DFT results

Crystal	Space group	System	Theory	Remark	Result
GeSSe	-	sheet, on the lattice of SnSSe	MS2	doubtful	electron affinity 6.14 eV
rhombohedral NbTaAg₂O₆	R3̄	-	DFT (PBEsol)	-	hole mass (harmonic mean over directions) 1.637 m_e; shear modulus (Hill average) 68.29 GPa; Young's modulus (Hill average) 183.4 GPa; elastic constant C11 300.4 GPa; elastic constant C12 129.2 GPa